NiAl [Pm-3m], randomly placed V atoms on Al sites, 2.8 per 100 lattice sites, or 6% of the Al sites, begun with parallel moments, atoms at rest, averaged over directions, two spin channels in parallel / LDA + Kubo-Greenwood on PBEsol geometries (remark: spin mixing could raise it) / residual resistivity ρ_0: 39.3 μΩ-cm / residual resistivity per unit defect concentration: 14 μΩ cm per % of sites
CuAl2 [I4/mcm], randomly placed Mg atoms on Al sites, 2.9 per 100 lattice sites, or 4% of the Al sites, atoms at rest, averaged over directions / LDA + Kubo-Greenwood on PBEsol geometries / residual resistivity ρ_0: 6.2 μΩ-cm / residual resistivity per unit defect concentration: 2.2 μΩ cm per % of sites